Simulation summary

[r²SCAN+rVV10] VCl3·6H2O (space group P2_1/c, #14): formation energy = -1.2 eV per atom
[RPBE] PrNi4B (space group P6/mmm), (11-22) surface, no spin: work function = 3.5 eV